Computed values

r2SCAN+rVV10 predicts that a bilayer of α-In2Se3-type Al2Se3 (fourfold side up) on α-In2Se3-type Al2Se3 (fourfold side down) in AbBcA AcBbA stacking (sites lettered from the bottom, anions in capitals) (remark: not checked against measurements) has an energy relative to AbBcA BaCcB stacking of 68.39 meV per unit cell and an interlayer spacing between the facing atomic planes of 3.937 Å.